Calculated properties

Crystal	Space group	Case	Method	Result
Be2Nb2O5	R3m	temperature: 300, grain: 20	Boltzmann equation in PET-MAD, on a structure that the potential relaxed and DFT didn't	average lattice thermal conductivity at 300 K from the Boltzmann transport equation with a machine-learned potential 34.75 W/(m K); Tr(κL)/3 of the isotope-pure crystal at 300 K from the phonon Boltzmann equation with an ML interatomic potential 35.35 W/(m K); phonon ⟨Γ/ω⟩ at 300 K (MLIP, BTE) 1.5 %; MLIP-BTE fraction of phonon thermal conductivity arising from intermode tunneling at 300 K 1 %; four-phonon scattering rate normalized to the total rate for heat-carrying phonons at 300 K (BTE with MLP force constants) 13 %; MLIP-BTE mean free path Λ50 at 50% thermal conductivity accumulation at 300 K 32.5 nm
KFeSe2	C2/m	-	hybrid DFT (HSE06)	calculated bandgap 2.14 eV